DFT results

With vdW-DF3-opt2, we obtain for CaCu5-type lanthanum pentanickel [P6/mmm, no. 191] a total magnetic moment per atom of 0.22 μB/atom.
With vdW-DF2, we obtain for kosmochlor (NaCrSi2O6) (remark: in its own antiferromagnetic order) a total magnetic moment per atom of 0.00 μB/atom.
With optB86b-vdW, we obtain for Fe7C3 [Pnma, no. 62] a total magnetic moment per atom of 1.17 μB/atom.
With revPBE, we obtain for LaNiO2 [P4/mmm, no. 123] (remark: in its own antiferromagnetic order) a total magnetic moment per atom of 0.00 μB/atom.
Calculations on MgFe2O4 [Imma] with LAK yield a total magnetic moment per atom of 0.00 μB/atom. Measurements on MgFe2O4 (spinel, Fd-3m) find a saturation moment per atom of 0.157 μB.
With LAK, we obtain for orthopyroxene manganese metagermanate (remark: in its own antiferromagnetic order) a total magnetic moment per atom of 0.00 μB/atom.
Calculations on Cu3CdTi4O12 [Im-3, no. 204] with RPBE (remark: in its own antiferromagnetic order) yield a total magnetic moment per atom of 0.00 μB/atom.
With PBEsol, we obtain for siderite (FeCO3) [R-3c] (remark: in its own antiferromagnetic order) a total magnetic moment per atom of 0.00 μB/atom.
Calculations on dinickel phosphide (Ni2P) [P-62m, no. 189] with PBE yield a total magnetic moment per atom of 0.00 μB/atom.
With SCAN, we obtain for sodium trifluoromanganate (NaMnF3) [Pnma, no. 62] (remark: in its own antiferromagnetic order) a total magnetic moment per atom of 0.00 μB/atom.
Calculations on blue vitriol (CuSO4·5H2O) with vdW-DF2 yield a total magnetic moment per atom of 0.05 μB/atom.
Calculations on braunite (Mn7SiO12) with LAK yield a total magnetic moment per atom of 1.45 μB/atom.
Calculations on CdCl2-type nickel dichloride with MS2 yield a total magnetic moment per atom of 0.67 μB/atom.
Calculations on B2 iron monoaluminide with LDA yield a total magnetic moment per atom of 0.32 μB/atom.
With revTPSS, we obtain for spinel magnesium chromite (remark: in its own antiferromagnetic order) a total magnetic moment per atom of 0.00 μB/atom.
With PBE+D3, we obtain for alpha-sodium iridate a total magnetic moment per atom of 0.17 μB/atom.
With B3LYP, we obtain for TiCoSn [F-43m, no. 216] a total magnetic moment per atom of 0.30 μB/atom. Experimentally, TiCoSn (F-43m) has a saturation moment per atom of 0.119 μB (C1_b half-Heusler).
With optB88-vdW, we obtain for C15 LaRu2 [Fd-3m, no. 227] a total magnetic moment per atom of 0.00 μB/atom.
Calculations on monoclinic copper(II) oxide with PBE yield a total magnetic moment per atom of 0.00 μB/atom.
Calculations on Heusler Ru2MnGa [Fm-3m] with r²SCAN0 (remark: in its own antiferromagnetic order) yield a total magnetic moment per atom of 0.00 μB/atom.
Calculations on cubic Laves phase YFe2 with revTPSS yield a total magnetic moment per atom of 1.09 μB/atom. In the lab, it shows a saturation moment per atom of 0.967 μB (0 K).
Calculations on tetragonal uranium disilicide with PBEsol (remark: in its own antiferromagnetic order) yield a total magnetic moment per atom of 0.00 μB/atom.
Calculations on hexagonal Laves phase YOs2 with HSE06+D3 yield a total magnetic moment per atom of 0.10 μB/atom.
Calculations on HgCr2S4 [Fd-3m] with SCAN yield a total magnetic moment per atom of 0.86 μB/atom. In experiments on it, the saturation moment per atom is 0.78 μB (spinel, in a saturating field, metamagnetic, spiral order in zero field).
Calculations on vuorelainenite (MnV2O4) with r²SCAN+U yield a total magnetic moment per atom of 0.14 μB/atom. In experiments on it, the saturation moment per atom is 0.293 μB (spinel).
With r²SCAN+D4, we obtain for uranium(II) oxide (UO) [Fm-3m, no. 225] a total magnetic moment per atom of 1.07 μB/atom.
With PBE0, we obtain for SCOC (Sr2CuO2Cl2) [I4/mmm, no. 139] (remark: in its own antiferromagnetic order) a total magnetic moment per atom of 0.00 μB/atom.
Calculations on body-centered cubic niobium metal with RPBE yield a total magnetic moment per atom of 0.00 μB/atom.
Calculations on LaOs2 [P63/mmc, no. 194] with revTPSS yield a total magnetic moment per atom of 0.00 μB/atom.
With rev-vdW-DF2, we obtain for α-KYbW a total magnetic moment per atom of 0.08 μB/atom.
With HSE06+D3, we obtain for Heusler Mn2VGa a total magnetic moment per atom of 1.27 μB/atom. When it is measured, the saturation moment per atom is 0.415 μB (L2_1).
Calculations on LaFe4Sb12 [Im-3] with revTPSS yield a total magnetic moment per atom of 0.06 μB/atom.